Computed values

Formula  Method  d(C–H) at the transition state for the bond being cleaved [Å]  H-O bond length in the transition state (forming bond) [Å]  Absolute value of the transition-state imaginary frequency, frozen slab [cm-1]  q_ads(TS), net Bader charge [e]  Zero-point energy contribution to the forward activation barrier [eV]
the reaction CH2CCH(CH2)O* + O* → CH2CH(O)CCH* + OH* on Ir(100)  rev-vdW-DF2  1.43  1.15  1067  -1.24  -0.14